DFT results

Task: estimate the HSE06 on r2SCAN geometries result for an O atom (bonded to 3 In; 3.63 Å from the defect) at an O vacancy (charge 0; the missing O was bonded to 3 In and 1 Ga; nearest metals In at 1.6 Å, In at 2.2 Å, In at 2.5 Å, Ga at 2.6 Å and Zn at 3.4 Å) in low-density amorphous structure of InGaZnO4 at 4.75 grams per cubic centimetre (remark: such values missed their lab check; a learned potential made the glass).
Answer: C_Q(¹⁷O) 4.50 MHz